Calculated properties

Compound & Symmetry & Case & Theory & Remark & Result \\
\hline
the reactant complex of the gas-phase oxidative addition Ru(PF3)4 + CH4 → RuH(CH3)(PF3)4 & - & singlet & ωB97X-D3(BJ) & - & entropy with respect to the infinitely separated reactants (298 K, 1 bar) -129.9 J/(mol K); sum of Hirshfeld charges on the atoms of the first reactant -0.06 e \\
Ni & Fm$\bar{3}$m, #225 & Si–vacancy pair ($\mathrm{V_{Ni}}$–$\mathrm{Si_{Ni}}$), in the most stable geometry along its diffusion pathway & RPBE & a rival form or path lies close; this method missed its lab check & algebraically smallest eigenvalue of P$_{ij}$, the elastic dipole tensor (positive if the crystal expands) -5.9 eV; second-largest principal component of the elastic dipole tensor (positive if the defect expands the lattice) -5.1 eV; highest principal component of the elastic dipole tensor, P$_{max}$ (positive for expansion of the host) -4.9 eV \\
hexagonal BN & - & B vacancy next to a N antisite on the B site ($\mathrm{V_{B}}$–$\mathrm{N_{B}}$), at the measured lattice, charge 0, spin 1/2, about Cs symmetry, nucleus: B with 3 N at 1.38 to 1.55 Å, 3.7 Å from the atom with the most spin & DD-PBE0 on HSE06 geometries & - & isotropic hyperfine parameter a for ¹¹B 5.74 MHz; A$_{dip}$(¹¹B) (A∥ = A$_{iso}$ + 2A_dip) 5.39 MHz; C$_{Q}$(¹¹B) 2.93 MHz; net unpaired spin inside the atomic Voronoi polyhedron 0.010 electrons \\
2H-MoSe2 (P63/mmc) with Mn on 4.17% of the Mo sites (6.7×10²⁰ cm⁻³) & - & bulk layered crystal, periodic array of neutral dopants, at the undoped r2SCAN+rVV10 lattice, site symmetry mm2, no spin-orbit coupling & TASK on r²SCAN+rVV10 geometries & not checked against measurements; another form is close in energy, and other methods may prefer it & total magnetic moment per dopant 1 μB; Mn magnetic moment 3.06 μB; magnetization on the sites adjacent to Mn -0.66 μB \\
a-GaZnO (Ga:Zn = 5:1) & - & O atom (bonded to 2 Ga and 1 Zn at 1.87 to 1.97 Å), pristine, quenched model 3 & r²SCAN with semicore states & such values missed their lab check; a learned potential made the glass & ¹⁷O quadrupolar coupling constant C_Q 5.83 MHz \\
amorphous In-Ga-Zn oxide (In:Ga:Zn = 1:3:6) & - & O atom (bonded to 1 Ga and 2 Zn; 3.67 Å from the defect) at an O vacancy holding one H (charge -1; as H on metal; the missing O was bonded to 2 Ga and 2 Zn; nearest metals Zn at 1.8 Å, Zn at 2.2 Å, Ga at 2.7 Å, Ga at 3.1 Å and Ga at 3.4 Å) & DFT-r2SCAN & not checked against measurements; a learned potential made the glass; it may ionize in a larger cell; metals trap two of the electrons, and in HSE06 such forms are almost never as stable as charge +1; without the cell's charged background, about 0.2 eV higher per unit of positive charge; with the core hole its sign may differ & initial-state O 1s core-level binding energy shift relative to the O average in the defect-free film -0.63 eV; initial-state O 1s core-level shift (CLS) from the same atom's binding energy in the pristine structure -0.10 eV \\
transition state of the gas-phase silylation TaH3Cp2 + SiH4 → TaH3(SiH3)Cp + CpH & - & along the singlet reaction coordinate & ωB97X-D3(BJ) & - & Mayer BO (H-Si, longer additional reactant–reactant bond) 0.37; sum of Hirshfeld charges on the atoms of the first reactant -0.03 e \\
the reaction Ru(CH3CH(CH2)CH3)F4* + H* → RuF4* + CH3CH(CH3)CH3* on Al/Ru-terminated RuAl(110) & - & - & rev-vdW-DF2 & this method puts whole depositions too far uphill & ΔE$_{r}$ (each adsorbed species calculated separately) -0.39 eV \\